Calculated properties

Crystal, Symmetry, Theory, Shear modulus [GPa], Young's modulus [GPa]
samarium tantalum nitride SmTaN₂, "P6₃/mmc, #194", DFT-r2SCAN, 154, 385